Computed values

crystal & method & terrace migration energy Em [eV] \\
\hline
Cu overlayer formed on Rh(100) at T = 350 K and F = 0.001 ML s⁻¹ & GGA-PBE & 0.592 \\